Q: What does HSE06 on r2SCAN geometries give for SiC (polytype 3C, space group F-43m, dopant In, C-site dopant occupancy 3.12%, concentration 1.5×10²¹ cm⁻³) (periodic array of neutral dopants, at the undoped r2SCAN lattice, no spin-orbit coupling) (remark: not checked against measurements)?
A: The theoretical mean energy of the lowest minority-spin In p level in the gap (above the valence band edge) is 1.67 eV, the theoretical bottom of the lowest minority-spin In p level in the gap (above the valence band edge) is 1.67 eV, the theoretical top of the lowest minority-spin In p level in the gap (above the valence band edge) is 1.67 eV, the filling of the lowest minority-spin In p level in the gap is 100 % and the share on In of the lowest minority-spin In p level in the gap is 32 %.